Compound & Space group & System & Method & Remark & Result \\
\hline
Li2ZrP2 & P-3m1, No. 164 & - & OFR2 & - & electronic density of states near the Fermi level (within about 0.2 eV) 0.077 states/eV per atom \\
YPd5Ge & P4/mmm & - & PET-OMAD-S (machine-learned potential) & - & lowest zone-center optical phonon frequency (negative if imaginary) 96.39 cm⁻¹ \\
CoNi3F4Br4 & Cm & - & HISS & not the ground state & largest on-site spin moment 2.689 μ_B \\
TiSi3C4 & P3m1, No. 156 & uniaxial strain ε = +0.8% along [0001] & PET-OMAD-S (machine-learned potential) & - & Tr(κL)/3 at room temperature 135.0 W m⁻¹ K⁻¹; lattice thermal conductivity κ⊥ (normal to c) at room temperature 172.7 W m⁻¹ K⁻¹; c-axis lattice thermal conductivity at room temperature 59.69 W m⁻¹ K⁻¹; mean κ_lat of the monoisotopic crystal at room temperature 151.7 W m⁻¹ K⁻¹ \\
CdZn4S4Te & R3m, No. 160 & - & MACE-MPA-0 (machine-learned potential) & - & incompressibility 54 GPa \\
NbCd2 & P6/mmm, No. 191 & - & MACE-MPA-0 (machine-learned potential) & - & incompressibility 104 GPa \\
Zr2Al & I4/mcm & - & HISS+SOC & - & electronic density of states near the Fermi level (within about 0.2 eV) 0.756 states/eV per atom \\
Mo3Ir & Pm-3n & +2% uniaxial strain along [111] & PET-OMat-S (machine-learned potential) & - & lowest zone-center optical phonon frequency (negative if imaginary) 91.10 cm⁻¹ \\
Sc3Zn2Cd & P4/mmm, No. 123 & fixed Sc3Zn2In cell & LDA & - & electronic density of states near the Fermi level (within about 0.2 eV) 1.028 states/eV per atom \\
BaCa2MgO & P4/mmm, No. 123 & fixed BaSr2MgO cell & WC & - & electronic density of states near the Fermi level (within about 0.2 eV) 0.604 states/eV per atom \\
Au4SnSiBi4 & Pm, No. 6 & +0.75% (001) biaxial strain & PET-MAD-S 1.6 (machine-learned potential) & - & volume 25.8 A^3/atom \\
ordered Mg0.4Cd0.6Se & R-3m, No. 166 & - & HSE06 & - & calculated VBM–CBM gap 1.14 eV \\